First-principles data

Task: estimate the r2SCAN+rVV10 result for amorphous 92SiO2-8SrO (mol%) (remark: a learned potential made the glass; this method failed its lab check; its conductivities tend to be low).
Answer: AF thermal conductivity at 300 K 0.883 W/m·K and thermal diffusivity D at T = 300 K 0.531 mm²/s

Q: What does r2SCAN+rVV10 give for amorphous 56.1Al2O3-22.8GeO2-14.6SiO2-6.5B2O3 (mol%) (remark: a learned potential made the glass; this method failed its lab check; its conductivities tend to be low)?
A: The AF thermal conductivity at 300 K is 1.15 W/m·K and the thermal diffusivity D at T = 300 K is 0.492 mm²/s.

Q: What does r2SCAN+rVV10 give for amorphous Ge36As16Te31Se17 (remark: a learned potential made the glass; this method failed its lab check; its conductivities tend to be low)?
A: The AF thermal conductivity at 300 K is 0.154 W/m·K and the thermal diffusivity D at T = 300 K is 0.116 mm²/s.

Task: estimate the r2SCAN+rVV10 result for amorphous 56.5HfO2-30.5ZrO2-7.3Al2O3-5.6Nb2O5 (mol%) (remark: a learned potential made the glass; this method failed its lab check; its conductivities tend to be low).
Answer: AF thermal conductivity at 300 K 0.866 W/m·K and thermal diffusivity D at T = 300 K 0.347 mm²/s

Task: estimate the r2SCAN+rVV10 result for amorphous Si93H7 (2.303 g/cm3) (remark: a learned potential made the glass; this method failed its lab check; its conductivities tend to be low).
Answer: AF thermal conductivity at 300 K 0.721 W/m·K and thermal diffusivity D at T = 300 K 0.422 mm²/s

Q: What does r2SCAN+rVV10 give for amorphous Al0.67Hf0.17La0.16O0.76N0.55 (remark: a learned potential made the glass; this method failed its lab check; its conductivities tend to be low)?
A: The AF thermal conductivity at 300 K is 0.844 W/m·K and the thermal diffusivity D at T = 300 K is 0.374 mm²/s.

Q: What does r2SCAN+rVV10 give for amorphous Si61Mg39 oxide (remark: a learned potential made the glass; this method failed its lab check; its conductivities tend to be low)?
A: The AF thermal conductivity at 300 K is 1.02 W/m·K and the thermal diffusivity D at T = 300 K is 0.492 mm²/s.

Task: estimate the r2SCAN+rVV10 result for amorphous 75SnO2-13.1Ga2O3-11.9Al2O3 (mol%) (remark: a learned potential made the glass; this method failed its lab check; its conductivities tend to be low).
Answer: AF thermal conductivity at 300 K 0.844 W/m·K and thermal diffusivity D at T = 300 K 0.337 mm²/s

Task: estimate the r2SCAN+rVV10 result for amorphous Ge42Te58 (remark: a learned potential made the glass; this method failed its lab check; its conductivities tend to be low).
Answer: AF thermal conductivity at 300 K 0.166 W/m·K and thermal diffusivity D at T = 300 K 0.128 mm²/s

Q: What does r2SCAN+rVV10 give for amorphous 66SnO2·34ZnO (remark: a learned potential made the glass; this method failed its lab check; its conductivities tend to be low)?
A: The AF thermal conductivity at 300 K is 0.823 W/m·K and the thermal diffusivity D at T = 300 K is 0.324 mm²/s.

Task: estimate the r2SCAN+rVV10 result for amorphous 41.4ZrO2-29.9HfO2-14.9La2O3-13.8MgO (mol%) (remark: a learned potential made the glass; this method failed its lab check; its conductivities tend to be low).
Answer: AF thermal conductivity at 300 K 0.835 W/m·K and thermal diffusivity D at T = 300 K 0.348 mm²/s

Q: What does r2SCAN+rVV10 give for an amorphous solid of 7.1% H, 92.9% Si by atoms, at 2.4 g/cm³ (remark: a learned potential made the glass; this method failed its lab check; its conductivities tend to be low)?
A: The AF thermal conductivity at 300 K is 0.724 W/m·K and the thermal diffusivity D at T = 300 K is 0.408 mm²/s.

Q: What does r2SCAN+rVV10 give for amorphous Si93Al7 oxynitride with 91% N (remark: a learned potential made the glass; this method failed its lab check; its conductivities tend to be low)?
A: The AF thermal conductivity at 300 K is 1.48 W/m·K and the thermal diffusivity D at T = 300 K is 0.710 mm²/s.

Task: estimate the r2SCAN+rVV10 result for amorphous 65.8TiO2-20.8Ta2O5-13.4Al2O3 (mol%) (remark: a learned potential made the glass; this method failed its lab check; its conductivities tend to be low).
Answer: AF thermal conductivity at 300 K 0.925 W/m·K and thermal diffusivity D at T = 300 K 0.377 mm²/s

Task: estimate the r2SCAN+rVV10 result for amorphous 74ZnO-26MgO (mol%) (remark: a learned potential made the glass; this method failed its lab check; its conductivities tend to be low).
Answer: AF thermal conductivity at 300 K 0.810 W/m·K and thermal diffusivity D at T = 300 K 0.298 mm²/s

Q: What does r2SCAN+rVV10 give for amorphous Sb25Ge11Se64 (remark: a learned potential made the glass; this method failed its lab check; its conductivities tend to be low)?
A: The AF thermal conductivity at 300 K is 0.152 W/m·K and the thermal diffusivity D at T = 300 K is 0.117 mm²/s.

Task: estimate the r2SCAN+rVV10 result for amorphous As11Se61Te28 (remark: a learned potential made the glass; this method failed its lab check; its conductivities tend to be low).
Answer: AF thermal conductivity at 300 K 0.138 W/m·K and thermal diffusivity D at T = 300 K 0.109 mm²/s

Task: estimate the r2SCAN+rVV10 result for amorphous La59Si36Al5 oxynitride with 21% N (remark: a learned potential made the glass; this method failed its lab check; its conductivities tend to be low).
Answer: AF thermal conductivity at 300 K 0.657 W/m·K and thermal diffusivity D at T = 300 K 0.324 mm²/s

Task: estimate the r2SCAN+rVV10 result for amorphous Ge25Ga20As6Se49 (remark: a learned potential made the glass; this method failed its lab check; its conductivities tend to be low).
Answer: AF thermal conductivity at 300 K 0.222 W/m·K and thermal diffusivity D at T = 300 K 0.147 mm²/s

Task: estimate the r2SCAN+rVV10 result for amorphous 34.6Al2O3-46.2SiO2-19.2Y2O3 (mol%) (remark: a learned potential made the glass; this method failed its lab check; its conductivities tend to be low).
Answer: AF thermal conductivity at 300 K 0.944 W/m·K and thermal diffusivity D at T = 300 K 0.432 mm²/s

Task: estimate the r2SCAN+rVV10 result for amorphous Al53B26Na12Si9 oxide (remark: a learned potential made the glass; this method failed its lab check; its conductivities tend to be low).
Answer: AF thermal conductivity at 300 K 0.920 W/m·K and thermal diffusivity D at T = 300 K 0.434 mm²/s

Q: What does r2SCAN+rVV10 give for amorphous Ge28Ga19Se53 (remark: a learned potential made the glass; this method failed its lab check; its conductivities tend to be low)?
A: The AF thermal conductivity at 300 K is 0.222 W/m·K and the thermal diffusivity D at T = 300 K is 0.148 mm²/s.

Task: estimate the r2SCAN+rVV10 result for amorphous Al80Mg20 oxynitride with 9% N (remark: a learned potential made the glass; this method failed its lab check; its conductivities tend to be low).
Answer: AF thermal conductivity at 300 K 1.49 W/m·K and thermal diffusivity D at T = 300 K 0.615 mm²/s

Task: estimate the r2SCAN+rVV10 result for amorphous Y2O3 (remark: a learned potential made the glass; this method failed its lab check; its conductivities tend to be low).
Answer: AF thermal conductivity at 300 K 0.923 W/m·K and thermal diffusivity D at T = 300 K 0.407 mm²/s